Simulation summary

| formula | case | method | remark | result |
|---|---|---|---|---|
| (3NH<sub>2</sub> + NH<sub>3</sub>)/AlN(0001) with one adsorbate on each top-layer Al | surface N atom (bonded to 4 Al; 2.5 Å below the surface's top heavy atom; one of 12 alike) | r2SCAN ΔSCF on r2SCAN+rVV10 geometries | its lab check passed, but had no case like this; the slab has an unscreened polarization field; the slab's own field lowers the top's lines by roughly 0.55 eV against the substrate's | XPS chemical shift of N 1s from the substrate component -0.21 eV; initial-state contribution to the N 1s core-level shift relative to the substrate peak -0.34 eV |
| gallium nitride (GaN) | H interstitial defect next to Mg on the Ga site, charge 0, atom: N with 1 H at 1.03 Å, 3 Ga at 2.02 to 2.03 Å and 1 Mg at 2.16 Å, 1.0 Å from the defect | PBEsol ΔSCF on r2SCAN geometries | such values missed their lab check | binding-energy shift of the N 1s photoemission peak from its position in the defect-free material 0.96 eV |
| Si<sub>3</sub>N<sub>4</sub> layer on the (001) surface of silicon | N atom (bonded to 4 Si at 1.83 to 1.95 Å; 5.4 Å from the defect's centre; 0.6 Å into the amorphous Si3N4 from the interface) at a Si vacancy with added 2 H (charge +1; spin moment 1 μB; 3.8 Å into the Si from the interface) in a stack | PBEsol ΔSCF on HSE06 geometries | atoms' shifts narrowly missed their lab check; one small model of the interface; the mean of any spin-split line | N 1s core-electron binding energy shift (ΔCEBE), zeroed at the interior average of the amorphous Si<sub>3</sub>N<sub>4</sub> film without the defect 1.39 eV |
| amorphous Al<sub>2</sub>O<sub>3</sub> with a surface OH density of 7.2 nm⁻² | N atom (bonded to 2 C and Si, and to Al of the surface) of intact adsorbed SiH(NMe2)3, adsorbed at a surface density of 0.90 × 10¹⁴ per cm² | r2SCAN ΔSCF on r2SCAN+rVV10 geometries | not checked against measurements; one small patch, and a learned potential made the glass; the surface is metastable, as it has a lower form | N 1s core-level shift relative to N bonded to 2 C and Si in gas-phase SiH(NMe2)3 1.22 eV; initial-state contribution to ΔE<sub>B</sub>(N 1s), referenced to the N site with one Si and 2 C neighbors in HSi[N(CH3)2]3(g) 2.26 eV; final-state (screening) part of the N 1s shift (relative to N bonded to 2 C and Si in gaseous SiH(NMe2)3) -1.04 eV |
| surface-hydroxylated m-HfO<sub>2</sub>(-111) (2.3 OH_t and 2.3 OH_br per nm²) | N atom (in C4H12HfN2; bonded to 2 C and Hf) of the adsorbed product of the step O-H* + O-Hf(NMe2)3* → (O)2Hf(NMe2)2* + HNMe2 (earlier: Hf(NMe2)4 binds at O-H and loses NMe2 as HNMe2), adsorbed at a surface density of 0.76 × 10¹⁴ per cm² | HSE06 ΔSCF on r2SCAN+rVV10 geometries | not checked against measurements; the product may have lower forms | core-level shift (CLS) of N 1s referenced to the N atom with 2 C and one Hf as nearest neighbors in an isolated Hf(NMe2)4 molecule -0.35 eV |
| polar-oriented Al<sub>0.25</sub>Ga<sub>0.75</sub>N with Si<sub>3</sub>N<sub>4</sub> overlayers | N atom (bonded to 2 Al at 1.88 to 1.90 Å and 2 Ga at 1.97 Å; 1.3 Å into the Al0.25Ga0.75N from the interface at the metal face (0001) of Al0.25Ga0.75N) in a stack | PBEsol ΔSCF on HSE06 geometries | atoms' shifts narrowly missed their lab check; one small model of the interface | N 1s BE shift (reference: mean peak position inside the Al<sub>0.25</sub>Ga<sub>0.75</sub>N) -0.17 eV; N 1s XPS shift (initial-state part, referenced to the average peak position inside the Al<sub>0.25</sub>Ga<sub>0.75</sub>N) -0.30 eV; final-state contribution to the N 1s core-level shift relative to the mean line inside the Al<sub>0.25</sub>Ga<sub>0.75</sub>N 0.13 eV |
| α-cristobalite SiO2(101) with 4.9 single silanols per nm² | N atom (in C10H23MoN3; bonded to C and Mo; accepting an H bond from O; one of 2 alike) of the adsorbed product of the step O-Mo(NtBu)2(NMe2)* + O → O-Mo(NtBu)2(NMeCH2)* + OH (earlier: Mo(NtBu)2(NMe2)2 binds at O-H and loses NMe2 as HNMe2), coverage 0.61 per nm² | PBEsol ΔSCF on r2SCAN+rVV10 geometries | not checked against measurements; the product may have lower forms | core-level N 1s binding-energy shift (relative to N bonded to C and Mo in gaseous Mo(NtBu)2(NMe2)2) 0.61 eV |
| adsorbate-free Mo (110) facet | N atom (in C10H24MoN3; bonded to 2 C and Mo) of reacted Mo(NtBu)2(NMe2)2 (split into C10H24MoN3 (on Mo) and C2H6N (on Mo)), adsorbed at a surface density of 0.65 × 10¹⁴ per cm² | r2SCAN ΔSCF on r2SCAN+rVV10 geometries | not checked against measurements; other products may be lower | core-level N 1s binding-energy shift (relative to N bonded to 2 C and Mo in gaseous Mo(NtBu)2(NMe2)2, after adding the adsorbate-free surface's work function) -0.43 eV; initial-state part of the N 1s shift (relative to N bonded to 2 C and Mo in gaseous Mo(NtBu)2(NMe2)2, after adding the adsorbate-free surface's work function) 1.57 eV; final-state (screening) part of the N 1s shift (relative to N bonded to 2 C and Mo in gaseous Mo(NtBu)2(NMe2)2, after adding the adsorbate-free surface's work function) -2.00 eV |
| nitrided SiO<sub>2</sub> layer on (11-20)-oriented 4H-SiC | N atom (bonded to 3 Si at 1.76 to 1.79 Å; 1.8 Å from the defect's centre; 0.9 Å into the 4H-SiC from the interface) at a Si dangling bond (backed by two C and one N) (charge 0; spin moment 1 μB; 0.7 Å into the 4H-SiC from the interface) in a stack | HSE06 ΔSCF | atoms' shifts narrowly missed their lab check; one small model of the interface; the mean of any spin-split line | change in the same atom's N 1s binding energy on introducing the defect -0.03 eV |
| O/TiN(111) (1 ML in bulk-continuation N sites, 1/3 of the O present as OH) | N atom (in C7H18NSi, which has no bond to the surface; bonded to H, 2 C and Si; donating an H bond to O) of reacted trimethyl(pyrrolidino)silane (turned into C7H18NSi (with H from the slab, with no bond to the surface)), adsorbed at a surface density of 1.08 × 10¹⁴ per cm² | r2SCAN ΔSCF on r2SCAN+rVV10 geometries | not checked against measurements; an idealized termination; other products may be lower; the hole is probably overscreened in this small cell; a charge-transfer final state, so the main line may lie higher | core-level N 1s binding-energy shift (relative to N bonded to 2 C and Si in gaseous SiMe3(NC4H8), after adding the adsorbate-free surface's work function) 2.04 eV; final-state (screening) part of the N 1s shift (relative to N bonded to 2 C and Si in gaseous SiMe3(NC4H8), after adding the adsorbate-free surface's work function) -1.33 eV |
| c-boron nitride | O on the N site next to C on the B site, charge 0, atom: N with 1 C at 1.46 Å and 3 B at 1.54 to 1.58 Å, 1.5 Å from the defect | r2SCAN ΔSCF | such values missed their lab check | binding-energy shift of the N 1s photoemission peak from its position in the defect-free material 0.71 eV; initial-state N 1s binding-energy shift with respect to the pristine crystal 0.77 eV; screening contribution to the N 1s binding-energy shift with respect to the pristine crystal -0.06 eV |
| H–Si(100)(2×1) with one Si–H bond per dimer atom | N atom (in C12H30HfN3; bonded to 2 C and Hf; one of 3 alike) of the adsorbed product of the step Si-H* + Hf(NEt2)4 → Si-Hf(NEt2)3* + HNEt2, adsorbed at a surface density of 0.85 × 10¹⁴ per cm² | r2SCAN ΔSCF on r2SCAN+rVV10 geometries | not checked against measurements; the product may have lower forms | core-level N 1s binding-energy shift (relative to N bonded to 2 C and Hf in gaseous Hf(NEt2)4) 0.16 eV; initial-state part of the N 1s shift (relative to N bonded to 2 C and Hf in gaseous Hf(NEt2)4) 1.27 eV; final-state (screening) part of the N 1s shift (relative to N bonded to 2 C and Hf in gaseous Hf(NEt2)4) -1.11 eV |
| amorphous InGaZnO<sub>4</sub> with a surface OH density of 6.9 nm⁻² | N atom (bonded to 2 C and Ta; one of 2 alike) of intact adsorbed Ta(NMe2)5, adsorbed at a surface density of 0.86 × 10¹⁴ per cm² | HSE06 ΔSCF on r2SCAN+rVV10 geometries | not checked against measurements; one small patch, and a learned potential made the glass; the surface is metastable, as it has a lower form; at best metastable, as a reacted form is lower | core-level N 1s binding-energy shift (relative to N bonded to 2 C and Ta in gaseous Ta(NMe2)5, 1.44, 1.45 and 2.03 Å from its heavy neighbours) -0.61 eV |
| β-silicon nitride | Ge on the Si site, charge -2, atom: N with 2 Si at 1.62 Å, 1.8 Å from the defect | PBEsol ΔSCF on r2SCAN geometries | such values missed their lab check | N 1s binding energy shift with respect to the corresponding site in the pristine bulk -3.39 eV; N 1s core-level binding energy shift relative to the average over N sites in the perfect crystal -3.68 eV |
| SiO2 on Si3N4 (model 2) | N atom (bonded to 3 Si at 1.68 to 1.73 Å; 6.8 Å into the amorphous Si3N4 from the interface) in a stack | HSE06 ΔSCF | atoms' shifts narrowly missed their lab check; one small model of the interface | N 1s binding energy shift relative to the average inside the amorphous Si<sub>3</sub>N<sub>4</sub> -0.04 eV |
| adsorbate-free W (110) facet | N atom (in C8H23N4Zr; bonded to 2 C and Zr, and to 2 W of the surface) of reacted Zr(NMe2)4 (split into C8H23N4Zr (on W) and H (on W)), adsorbed at a surface density of 0.88 × 10¹⁴ per cm² | r2SCAN ΔSCF on r2SCAN+rVV10 geometries | not checked against measurements; other products may be lower | N 1s binding energy shift relative to N bonded to 2 C and Zr in gas-phase Zr(NMe2)4, with the work function of the adsorbate-free surface added 1.11 eV; initial-state part of the N 1s shift (relative to N bonded to 2 C and Zr in gaseous Zr(NMe2)4, after adding the adsorbate-free surface's work function) 3.73 eV; final-state (screening) part of the N 1s shift (relative to N bonded to 2 C and Zr in gaseous Zr(NMe2)4, after adding the adsorbate-free surface's work function) -2.62 eV |